Simulation summary

rhombohedral Sr3(BO3)2 (R-3c, No. 167), ion: H, by: interstitial, directions: 3 / r²SCAN (on a learned potential's structures, which DFT didn't relax again where its forces were small, with any size correction from that potential's own relaxations) / migration energy Em for 3D diffusion of H_i 0.53 eV